RhAlF6 (#148) by LDA (remark: doubtful: it includes the strain energy of another functional's geometry) -> energy of mixing from RhF3 and AlF3 in the R-3c structure 54.80 meV/atom